DFT results

Task: estimate the HSE06 ΔSCF on r2SCAN+rVV10 geometries result for a C atom (bonded to 3 H and C; one of 2 alike) of intact adsorbed Mg(EtCp)2 on (101) surface of α-cristobalite SiO₂ with a single-silanol density of 4.9 nm⁻² (areal coverage of 0.61 per square nanometer) (remark: its lab check passed, but had no case like this).
Answer: C 1s XPS peak position on a binding-energy scale zeroed at the adsorbate-free surface's vacuum level and calibrated with one measured line 289.51 eV

Q: What does r2SCAN ΔSCF on r2SCAN+rVV10 geometries give for a C atom (in C6H10; bonded to 2 H and 2 C; one of 2 alike) of reacted 3-hexyne (inserted into a surface Si-N bond) on a-Si₃N₄ with 4.3 NH₂ sites and 4.3 NH sites per nm² of surface (areal coverage of 0.86 per square nanometer) (remark: its lab check passed, but had no case like this; one small patch, and a learned potential made the glass; the surface is metastable, as it has a lower form; other products may be lower)?
A: The C 1s XPS peak position on a binding-energy scale zeroed at the adsorbate-free surface's vacuum level and calibrated with one measured line is 289.03 eV.

Task: estimate the RPBE ΔSCF on r2SCAN+rVV10 geometries result for a C atom (bonded to 2 C and N, and to Mo of the surface) of intact adsorbed aniline on uncovered (110) face of molybdenum (areal coverage of 0.89 per square nanometer) (remark: its lab check passed, but had no case like this).
Answer: C 1s BE (vs. E_F, one-point calibration to experiment) 285.79 eV

Q: What does r2SCAN ΔSCF on r2SCAN+rVV10 geometries give for a C atom (bonded to 2 H, C and Al; C-C 1.54 Å, C-Al 1.98 Å) of intact adsorbed AlEt3 on bare monoclinic HfO2(-111) (coverage 0.76 per nm²) (remark: its lab check passed, but had no case like this)?
A: The C 1s XPS peak position on a binding-energy scale zeroed at the adsorbate-free surface's vacuum level and calibrated with one measured line is 288.12 eV.

Task: estimate the RPBE ΔSCF on r2SCAN+rVV10 geometries result for a C atom (bonded to 3 H and C) of intact adsorbed BuOH on clean (100)-oriented TiN surface (areal coverage of 0.86 per square nanometer) (remark: its lab check passed, but had no case like this; the hole is probably overscreened in this small cell).
Answer: C 1s BE (vs. E_F, one-point calibration to experiment) 286.14 eV

Q: What does r2SCAN ΔSCF on r2SCAN+rVV10 geometries give for a C atom (in C5H5; bonded to H and 2 C; one of 4 alike) of reacted MgCp2 (split into C5H5Mg (on O and Zn) and C5H5 (on In)) on pristine am-InGaZnO₄ surface (areal coverage of 0.86 per square nanometer) (remark: its lab check passed, but had no case like this; one small patch, and a learned potential made the glass; other products may be lower)?
A: The C 1s XPS peak position on a binding-energy scale zeroed at the adsorbate-free surface's vacuum level and calibrated with one measured line is 289.36 eV.

Q: What does r2SCAN ΔSCF on r2SCAN+rVV10 geometries give for a C atom (bonded to 3 F and C) of intact adsorbed CF3COOH on hydroxylated alpha-phase Al₂O₃ (0001) with 15.3 × 10¹⁴ bridging OH groups per cm² (areal coverage of 0.73 per square nanometer) (remark: its lab check passed, but had no case like this; partly dissociated, with a bond stretched by over 18%)?
A: The C 1s XPS peak position on a binding-energy scale zeroed at the adsorbate-free surface's vacuum level and calibrated with one measured line is 296.88 eV.

Task: estimate the r2SCAN ΔSCF on r2SCAN+rVV10 geometries result for a C atom (bonded to H and 2 N) of intact adsorbed imidazole on (2×2)-O/Ru(0001) (0.25 ML, hcp hollow) (areal coverage of 0.99 per square nanometer) (remark: its lab check passed, but had no case like this).
Answer: C 1s BE (vs. E_F, one-point calibration to experiment) 286.00 eV

Q: What does HSE06 ΔSCF on r2SCAN+rVV10 geometries give for a C atom (in C6H6N; bonded to H and 2 C; one of 5 alike) of the adsorbed product of the step OH* + aniline → NHPh* + H2O on (010)-oriented β-Ga₂O₃ with a hydroxylated surface (terminal OH: 5.8 × 10¹⁴ cm⁻², bridging OH: 5.8 × 10¹⁴ cm⁻²) (areal coverage of 0.73 per square nanometer) (remark: its lab check passed, but had no case like this; the product may have lower forms)?
A: The C 1s XPS peak position on a binding-energy scale zeroed at the adsorbate-free surface's vacuum level and calibrated with one measured line is 288.77 eV.

Q: What does r2SCAN ΔSCF on r2SCAN+rVV10 geometries give for a C atom (in C2H6N; bonded to 3 H and N; C-N 1.44 Å) of the adsorbed product of the step Hf(NMe2)4 → Hf(NMe2)3* + NMe2* on clean (10-10)-oriented AlN surface (areal coverage of 1.08 per square nanometer) (remark: its lab check passed, but had no case like this; the product may have lower forms)?
A: The C 1s XPS peak position on a binding-energy scale zeroed at the adsorbate-free surface's vacuum level and calibrated with one measured line is 290.45 eV.

Q: What does HSE06 ΔSCF on r2SCAN+rVV10 geometries give for a C atom (bonded to H, 2 C and Zr; one of 5 alike) of intact adsorbed ZrCp(NMe2)3 on bare Si(100) in the p(2×2) buckled-dimer reconstruction (areal coverage of 0.85 per square nanometer) (remark: its lab check passed, but had no case like this; partly dissociated, with a bond stretched by over 18%; less sure, as electrons probably drifted into a level that the hole pulls down)?
A: The C 1s XPS peak position on a binding-energy scale zeroed at the adsorbate-free surface's vacuum level and calibrated with one measured line is 290.40 eV.

Q: What does r2SCAN ΔSCF on r2SCAN+rVV10 geometries give for a C atom (bonded to 3 H and C; C-C 1.53 Å; one of 2 alike) of gaseous 1,3-diisopropyltriazene (Htriaz) (in the isolated-molecule limit)?
A: The C 1s binding energy (referenced to the vacuum level, calibrated to one measured line) is 290.51 eV, the C 1s XPS peak shift in binding energy, referenced to C with 4 bonded H neighbours in CH₄ vapour is -0.34 eV, the C 1s initial-state shift vs. C bound to 4 H in CH₄(g) is 0.41 eV and the electronic relaxation part of the carbon 1s XPS shift, referenced to C attached to 4 H in CH₄ vapour is -0.75 eV.